HSE06 predicts that the (001) surface plane of CaCO3 [P-1] (t_film = 12.5 Å) has a computed lowest direct bandgap of 6.263 eV.
N12-SX predicts that the (11-20) surface plane of BaCuSb [P63/mmc] (t_film = 4.5 Å) has a computed lowest direct bandgap of 1.599 eV.
r²SCAN predicts that the (11-20) surface of WTiSiC3 [P3m1] (4.7 Å film) has a computed lowest direct bandgap of 0.157 eV.
PBEsol gives RbTlI2 [R3m] a computed lowest direct bandgap of 2.721 eV.
r2SCAN+D3(BJ) gives a two-dimensional (2D) nanosheet of Nb2Sn3S7Se3 [Cm] (2L) (remark: doubtful: the gap is so narrow that the bands may be crossed or inverted) a computed lowest direct bandgap of 0.268 eV.
PBEsol gives the (010) surface plane of InGa3PAs3 [P1] (t_film = 6.0 Å) a computed lowest direct bandgap of 0.556 eV.
r²SCAN predicts that the (110) surface of Sr3PbTe4 [P4/mmm] (9.8 Å film) has a computed lowest direct bandgap of 1.676 eV.
optB88-vdW predicts that the (010) surface of CsHgFCl2 [P21/m] (11.2 Å film) has a computed lowest direct bandgap of 2.699 eV.